According to DFT-r2SCAN, trigonal ordered In0.25Ga0.75N (P3m1, #156) has an electron band mass of 0.15 m_e.
At the DFT-r2SCAN level, orthorhombic BaLaCuCmO5 (Cmmm, #65) shows an electron band mass of 7.70 m_e.
At the r2SCAN+rVV10 level, Rb2Te3 (Pnma) shows an electron band mass of 0.35 m_e.
According to r2SCAN+rVV10, CeGdH2Br4 (P-6m2) has an electron band mass of 41.00 m_e.
At the r2SCAN+rVV10 level, trigonal NaPbInCl6 (P-31c, #163) shows an electron band mass of 0.89 m_e.
According to r2SCAN+rVV10, monoclinic C13H11N (Pc, #7) has an electron band mass of 4.20 m_e.
According to r2SCAN+rVV10, monoclinic HgSO4·3H2O (Cc, #9) has an electron band mass of 0.66 m_e.
At the DFT-r2SCAN level, orthorhombic PrScS3 (Pnma, #62) shows an electron band mass of 1.40 m_e.
At the r2SCAN+U level, orthorhombic TlMnP3O9 (Pnma, #62) shows an electron band mass of 1.50 m_e.
At the r2SCAN+rVV10 level, tetragonal ordered Na1.5Li0.5Te (P-4m2, #115) shows an electron band mass of 0.25 m_e.
At the r2SCAN+rVV10 level, monoclinic Sr6TeSe5 (C2/m, #12) shows an electron band mass of 0.39 m_e.
At the r2SCAN+rVV10 level, orthorhombic CsGdZnTeSe2 (Cmcm, #63) shows an electron band mass of 24.00 m_e.